First-principles data

compound & space group & method & remark & result \\
\hline
Ca2TlInBr5Cl & P1 & r2SCAN+SOC & doubtful & reciprocal of the direction-averaged inverse hole effective mass 2.821 m0 \\
tetragonal Li$_2$ScAlO$_4$ & I$\bar{4}$2m, no. 121 & GW (G₀W₀@PBEsol) & - & theoretical band gap E$_g$ 6.93 eV \\